Simulation summary

| formula | space group | system | theory | remark | result |
|---|---|---|---|---|---|
| Mo(C6H6) adsorbed on CN-precovered Mo(110) with 4.5 CN per nm² | - | A = 1.12 nm² | r2SCAN+rVV10//rev-vdW-DF2 | the same calculation in rev-vdW-DF2 missed its lab check on clean surfaces; the layer rearranges into a higher form than its reference, and a lower one may exist; it binds differently on the clean surface | change in adsorption energy from the clean surface (positive if weaker) -0.28 eV |
| low quartz (SiO2) | - | Zr_Si–O_i center, charge -2, atom: Zr with 5 O at 1.96 to 2.04 Å, part of the defect | HSE06 ΔSCF on r2SCAN geometries | such values missed their lab check, which had only other elements | core-level Zr 3d binding-energy shift (relative to Zr on Si's site at charge 0) -2.44 eV |
| regular Al-O bond near the interface of Al2O3 on Ga-terminated GaAs(001) | - | 1.2 Å into the amorphous Al2O3 from interface 1, the upper cation-terminated (001) face of GaAs against Al2O3, total charge 0, reaction: Al-O + H2 → Al-H + H-O | HSE06 + transition-state theory with a kT/h prefactor | one path at one site in one model; not checked against measurements | log10 of the zero-point-corrected forward rate per second (at 125 °C) 3.5; log10 of the zero-point-corrected forward rate per second (at 400 °C) 7.6; log10 of the zero-point-corrected reverse rate per second (at 125 °C) 10.6; log10 of the zero-point-corrected reverse rate per second (at 400 °C) 11.8 |
| ZnInGaO4 | R3m | V on Ga's site, ordered model, charge +2, no free-carrier scattering, 1e20 defects/cm³ | r2SCAN + T-matrix and Boltzmann transport | this method missed its lab check on dopants that give free carriers; the defect's scattering is probably a little low; the real, disordered material conducts heat much less well | lattice thermal conductivity at 300 K (perpendicular to c) 24.6 W/(m K); lattice thermal conductivity at 300 K (along c) 18.7 W/(m K) |